Computed values

rev-vdW-DF2 gives the band of the Si-O stretch of OH bonded to Si (mixed with the bend of OH bonded to Si; motion of the slab's own bonds; the higher in wavenumber of 2 such; one mode per cell) at the reacting site before the step O-H* + O-Hf(NEtMe)3* → (O)2Hf(NEtMe)2* + HNEtMe (earlier: Hf(NEtMe)4 binds at O-H and loses NEtMe as HNEtMe) on amorphous SiO₂ surface with 4.1 OH groups per nm² (1.5 nm² cell) (remark: one small patch, and a learned potential made the glass) a mean length of the stretching bonds of 1.614 Å.